Compound	Functional	Remark	Ta-Cl distance in the transition state (breaking bond) [Å]	Cl-Al distance in the transition state (forming bond) [Å]	Magnitude of the transition state's imaginary frequency (rigid slab) [cm-1]	Net Bader charge on the adsorbate in the transition state [e]	Zero-point correction to the forward barrier [eV]
the reaction Ta(CH3)3Cl2* + AlH3* → Ta(CH3)3Cl* + AlH3Cl* on Al-terminated Al3Ta(110)	rev-vdW-DF2	a lower path, on which other bonds change too, may exist	2.72	2.79	50	-1.29	-0.05